Calculated properties

At the GGA-PBEsol level, the Mo_Ru defect in Sc3Ru2Co (space group C2/m, No. 12) (1 out of 8) shows a density of states within about 0.4 eV of the Fermi level of 0.728 states/eV per atom. At the HSE level, Sn substituting for Nb in Nb4O5 (space group P42/nmc) (1 in 16) (remark: doubtful: a missing or small moment may come from starting with too little spin, or none) shows a density of states within about 0.4 eV of the Fermi level of 0.150 states/eV per atom. At the rVV10 level, a neutral I vacancy (next to 1 Zr) in CuZrI6 (space group C2) (32-atom cell) (remark: doubtful: the moment doesn't fit the electron count, so bands are partly filled on this k-mesh) shows a density of states within about 0.4 eV of the Fermi level of 0.593 states/eV per atom, a spin polarisation near the Fermi level of -7.69 %, a net spin moment of the cell of 2.41 μB and a largest spin moment on one atom of 0.254 μB. According to r²SCAN, the Pd_Pt defect (next to 6 Bi) in Pt2Bi3Te (space group P-3, No. 147) (1 out of 12) (remark: doubtful) has a density of states within about 0.4 eV of the Fermi level of 0.437 states/eV per atom. At the r²SCAN+SOC level, the Ge_V defect in L12 VCo3 (1 out of 8) shows a density of states within about 0.4 eV of the Fermi level of 0.832 states/eV per atom. At the r²SCAN level, the V_Fe^{0} defect (site 1 of 5) in Fe4Ni3 (space group P-1, No. 2) (cell size N_atoms = 28) shows a density of states within about 0.4 eV of the Fermi level of 0.670 states/eV per atom, a spin polarisation near the Fermi level of -58.65 %, a net spin moment of the cell of 51.58 μB and a largest spin moment on one atom of 3.034 μB. At the LDA level, Cu3Au-type TiIr3 shows a density of states within about 0.4 eV of the Fermi level of 0.749 states/eV per atom. At the vdW-DF2 level, the Bi_Ag defect in α′-Ag3In (1 out of 24) (remark: doubtful) shows a density of states within about 0.4 eV of the Fermi level of 0.362 states/eV per atom. According to HSEsol, the Br_Te defect (next to 2 Cu and 2 Zr) in Cu2ZrTe3 (space group C2/m, No. 12) (1 out of 12) has a density of states within about 0.4 eV of the Fermi level of 0.181 states/eV per atom. According to TM, Rh2NiInB (space group P4/mmm) has a density of states within about 0.4 eV of the Fermi level of 0.396 states/eV per atom. At the SCAN level, the Br_Se defect (site 1 of 3) in ordered PtS0.5Se1.5 (space group P3m1, No. 156) (Br doping level: 8.33%) shows a density of states within about 0.4 eV of the Fermi level of 0.284 states/eV per atom. According to GGA-PBEsol, the Sb_Si defect (next to 8 Mo and 2 P) in Mo10Si5P (space group I422, No. 97) (1 out of 15) has a density of states within about 0.4 eV of the Fermi level of 0.715 states/eV per atom. According to r²SCAN+D3(BJ), the Ge_Ga defect in Mo2GaC MAX phase (space group P63/mmc, No. 194) (1 out of 8) has a density of states within about 0.4 eV of the Fermi level of 0.535 states/eV per atom. At the HSE12s level, a neutral Ga-on-Y antisite (14-fold site) in Y4Ag2InGa (space group R-3m) (32-atom cell) shows a density of states within about 0.4 eV of the Fermi level of 0.506 states/eV per atom. At the r²SCAN level, the Ta_Fe defect in bcc iron (space group Im-3m, No. 229) (Ta doping level: 12.5%) shows a density of states within about 0.4 eV of the Fermi level of 0.560 states/eV per atom, a spin polarisation near the Fermi level of -28.08 %, a net spin moment of the cell of 14.97 μB and a largest spin moment on one atom of 2.675 μB. According to r²SCAN+rVV10, the Sn_Mg defect in AlB2-type magnesium diboride (1 out of 24) has a density of states within about 0.4 eV of the Fermi level of 0.208 states/eV per atom. According to GGA-PBEsol, Mg2Ni10As3P (space group C2, No. 5) has a density of states within about 0.4 eV of the Fermi level of 0.608 states/eV per atom, a highest zone-centre vibration of the computed cell of 418.2 cm⁻¹ and an energy of mixing from MgNi5P2 and MgNi5As2 in the Immm structure of 3.024 meV/atom. At the GGA-PBEsol level, Co4NiAg3 (space group Pmm2, No. 25) shows a density of states within about 0.4 eV of the Fermi level of 1.123 states/eV per atom, a spin polarisation near the Fermi level of -71.57 % and a largest spin moment on one atom of 1.787 μB. At the GGA-PBEsol level, Zr4Au2ZnHg (space group Cmmm, No. 65) shows a density of states within about 0.4 eV of the Fermi level of 0.940 states/eV per atom and an energy of mixing from Zr2AuZn and Zr2AuHg in the I4/mmm structure of 6.766 meV/atom. According to HSEsol, the V_Si^{0} defect (next to 1 Si, 5 Ta and 3 Zr) in Zr2Ta3Si4 (space group P21/c, No. 14) (cell size N_atoms = 36) has a density of states within about 0.4 eV of the Fermi level of 0.244 states/eV per atom. According to HSE, MgLa2Zn4In3 (space group C222, No. 21) has a density of states within about 0.4 eV of the Fermi level of 0.315 states/eV per atom. According to r²SCAN, VMnNi14 (space group P4/mmm, No. 123) (remark: doubtful) has a density of states within about 0.4 eV of the Fermi level of 1.023 states/eV per atom, a spin polarisation near the Fermi level of -55.45 % and a largest spin moment on one atom of 3.538 μB. According to r²SCAN+SOC, the Sn_In defect (site 1 of 3) in Ti6TaIn5 (space group Cmmm, No. 65) (Sn doping level: 10%) has a density of states within about 0.4 eV of the Fermi level of 0.892 states/eV per atom. According to HSE, Sc3GeN (space group Cmcm, No. 63) has a density of states within about 0.4 eV of the Fermi level of 0.450 states/eV per atom.